orthorhombic RuTiO$_4$ (Cmmm) by CHGNet 0.3.0 (machine-learned potential) → volume 11 Å³ per atom
PbSi11 (Cm) by PBE → density 3.278 g cm⁻³, ⟨d$_{NN}$⟩ 2.384 Å, cell parameter a 17.26 Å, b-axis lattice constant 3.940 Å, c lattice constant 7.901 Å, β angle of the conventional unit cell 103.3 deg